Calculated properties

Task: estimate the PBEsol on rescaled r²SCAN geometries (VASP) result for substitutional Sn on the Ga sublattice at an anti-phase boundary on (110) in GaP (gallium(III) phosphide) (#216) (after sliding sideways from the ideal structure, charge +1, relative to its site in the bulk) (remark: not checked against measurements).
Answer: site energy at 0.9 Å from the fault center with 3 P and 1 Ga neighbors -0.287 eV and site energy ΔE for 4-fold P coordination, 2.9 Å from the central plane of the planar defect -0.014 eV

Q: What does HSE06 on r²SCAN geometries (VASP) give for B_Si at the (4,1) SF on (0001) in SiC (silicon carbide) (#186) (4H polytype, Zhdanov numbers counted towards the Si face, charge -1, relative to its hexagonal site in the bulk on the polar fault's lower-energy side) (remark: not checked against measurements; uncertain by about 0.005 eV from the potential step across the fault)?
A: The relative energy of the site with local cubic stacking 0.3 Å from the fault midplane on the cation-face side is -0.013 eV, the relative energy of the site in a cubic-stacked layer 2.2 Å from the fault centre towards the anion-terminated face is 0.051 eV and the E_seg (hexagonal stacking, 2.8 Å from the fault midplane toward the cation face) is -0.058 eV.

Q: What does r²SCAN (VASP) give for Sb on Si's site at the coherent twin boundary on (111) in Si (Fd-3m) (charge 0, with its carrier, as in a heavily doped crystal, relative to its site in the bulk) (remark: not checked against measurements)?
A: The segregation energy in a hexagonally stacked layer 1.2 Å from the fault centre is -0.049 eV, the E_site at d = 2.0 Å from the fault center (cubic layer) is -0.026 eV, the E_site at d = 4.3 Å from the fault center (cubic layer) is 0.008 eV, the E_site at d = 5.1 Å from the fault center (cubic layer) is 0.000 eV and the E_site at d = 7.5 Å from the fault center (cubic layer) is 0.002 eV.

Task: estimate the r²SCAN (VASP) result for Sb on Ga's site at the coherent twin boundary on (111) in GaAs (F-43m) (a rotation twin, charge 0, relative to its site in the bulk) (remark: not checked against measurements).
Answer: relative energy of the site in a hexagonally stacked layer 1.2 Å from the fault centre towards the anion-terminated face -0.082 eV, relative energy of the site with local cubic stacking 2.0 Å from the fault midplane on the cation-face side -0.190 eV, relative energy of the site in a cubic-stacked layer 4.5 Å from the fault centre towards the anion-terminated face 0.017 eV and relative energy of the site with local cubic stacking 5.3 Å from the fault midplane on the cation-face side 0.003 eV

Task: estimate the PBEsol on rescaled r²SCAN geometries (VASP) result for In-site Y at the (111) ISF in InSb (indium(III) antimonide) (#216) (charge 0, relative to its site in the bulk) (remark: not checked against measurements).
Answer: E_seg (hexagonal stacking, 0.5 Å from the fault midplane toward the cation face) -0.118 eV and relative energy of the site in a hexagonally stacked layer 3.3 Å from the fault centre towards the anion-terminated face -0.075 eV

Q: What does r²SCAN (VASP) give for interstitial K at the coherent twin boundary on (111) in Ge (Fd-3m) (charge +1, relative to its lowest site in the bulk) (remark: not checked against measurements)?
A: The site energy ΔE for 6-fold Ge coordination, 0.0 Å from the central plane of the planar defect is -1.285 eV, the site energy ΔE for 10-fold Ge coordination, 2.9 Å from the central plane of the planar defect is -0.015 eV, the site energy ΔE for 10-fold Ge coordination, 3.7 Å from the central plane of the planar defect is -0.009 eV and the site energy ΔE for 10-fold Ge coordination, 7.0 Å from the central plane of the planar defect is 0.003 eV.

Task: estimate the r²SCAN (VASP) result for Pb on Al's site at the coherent twin boundary on (111) in Al (Fm-3m) (relative to its site in the bulk) (remark: not checked against measurements).
Answer: segregation energy in a hexagonally stacked layer 0.0 Å from the fault centre -0.118 eV, E_site at d = 2.3 Å from the fault center (cubic layer) -0.007 eV, E_site at d = 4.6 Å from the fault center (cubic layer) -0.008 eV and E_site at d = 6.9 Å from the fault center (cubic layer) -0.007 eV

Task: estimate the r²SCAN (VASP) result for Ru-site Be at the (111) ISF in Ru (ruthenium metal) (#225) (relative to its site in the bulk) (remark: not checked against measurements).
Answer: segregation energy in a hexagonally stacked layer 1.1 Å from the fault centre 0.114 eV, E_site at d = 3.2 Å from the fault center (cubic layer) 0.027 eV, E_site at d = 5.4 Å from the fault center (cubic layer) -0.065 eV and E_site at d = 9.8 Å from the fault center (cubic layer) -0.020 eV